DFT results

When GaTiSe3 in Pnma is calculated with DFT-HSE06, the largest sphere-integrated Ti moment magnitude is 0.80 μB.
We ran DFT-HSE06 on TlCu2O2 in Imma and found that its largest sphere-integrated Cu moment magnitude is 0.69 μB and its largest sphere-integrated O moment magnitude is 0.14 μB.
We ran DFT-HSE06 on Sr8RhSi2O14 in C2 and found that its largest sphere-integrated Rh moment magnitude is 0.58 μB.
We ran DFT-HSE06 on La4Co3FeO12 in P-1 and found that its largest sphere-integrated Fe moment magnitude is 3.96 μB, its largest sphere-integrated Co moment magnitude is 3.04 μB and its largest sphere-integrated O moment magnitude is 0.14 μB.
When Hg3VSe2F6 in C2/m is calculated with DFT-HSE06, the largest sphere-integrated V moment magnitude is 0.79 μB.
We ran DFT-HSE06 on KBaFeO3 in Cmce and found that its largest sphere-integrated Fe moment magnitude is 3.70 μB and its largest sphere-integrated O moment magnitude is 0.21 μB.
We ran DFT-HSE06 on RbFePdF6 in P312 and found that its largest sphere-integrated Fe moment magnitude is 4.13 μB and its largest sphere-integrated Pd moment magnitude is 1.47 μB.
When K3VBr6 in R-3c is calculated with DFT-HSE06, the largest sphere-integrated V moment magnitude is 1.85 μB.
We ran DFT-HSE06 on LaUO2Cl2 in P4mm and found that its largest sphere-integrated U moment magnitude is 2.39 μB.
When RbBa2V2F11 in I4/mmm is calculated with DFT-HSE06, the largest sphere-integrated V moment magnitude is 1.52 μB.
We ran DFT-HSE06 on KZnMoF6 in Imma and found that its largest sphere-integrated Mo moment magnitude is 1.74 μB.
When Sr3Fe2OsO9 in P-3m1 is calculated with DFT-HSE06, the largest sphere-integrated Fe moment magnitude is 3.89 μB and the largest sphere-integrated Os moment magnitude is 0.86 μB.
We ran DFT-HSE06 on Y2MgIrO6 in R3 and found that its largest sphere-integrated Ir moment magnitude is 0.51 μB.
We ran DFT-HSE06 on W2O5 in Cmmm and found that its largest sphere-integrated W moment magnitude is 0.31 μB and its largest sphere-integrated O moment magnitude is 0.10 μB.
We ran DFT-HSE06 on CrF4 in P2_1/c and found that its largest sphere-integrated Cr moment magnitude is 1.61 μB.
We ran DFT-HSE06 on Cs2KMnF6 in I4/mmm and found that its largest sphere-integrated Mn moment magnitude is 3.31 μB.
When AuIrF6 in P-1 is calculated with DFT-HSE06, the largest sphere-integrated Au moment magnitude is 0.60 μB, the largest sphere-integrated Ir moment magnitude is 0.56 μB and the largest sphere-integrated F moment magnitude is 0.11 μB.
When Ca3Cu2O4Br2 in I4/mmm is calculated with DFT-HSE06, the largest sphere-integrated Cu moment magnitude is 0.66 μB.
When AgNiFeF6 in P-31c is calculated with DFT-HSE06, the largest sphere-integrated Fe moment magnitude is 4.12 μB and the largest sphere-integrated Ni moment magnitude is 1.76 μB.
We ran DFT-HSE06 on Ni2ScSnO6 in R3 and found that its largest sphere-integrated Ni moment magnitude is 1.51 μB.
When TlGeIrO6 in P-31c is calculated with DFT-HSE06, the largest sphere-integrated Ir moment magnitude is 0.83 μB and the largest sphere-integrated O moment magnitude is 0.13 μB.
When TlMnVCl6 in C2 is calculated with DFT-HSE06, the largest sphere-integrated Mn moment magnitude is 4.49 μB and the largest sphere-integrated V moment magnitude is 1.76 μB.
We ran DFT-HSE06 on La4CuNiO8 in C2/m and found that its largest sphere-integrated Ni moment magnitude is 1.62 μB and its largest sphere-integrated Cu moment magnitude is 0.68 μB.
We ran DFT-HSE06 on Sr4CoRuO8 in Cmmm and found that its largest sphere-integrated Co moment magnitude is 3.05 μB, its largest sphere-integrated Ru moment magnitude is 1.65 μB and its largest sphere-integrated O moment magnitude is 0.23 μB.